Computed values

Crystal, Symmetry, Case, Theory, Remark, Result
barium neodymium nickel oxide BaNd2NiO5, Immm, (010) face, r2SCAN, 4f levels left out, ionization potential (IP) 4.91 eV
As1 Ga3 Se2 Te1, Cm, -, r²SCAN+rVV10, -, bulk elastic modulus 45 GPa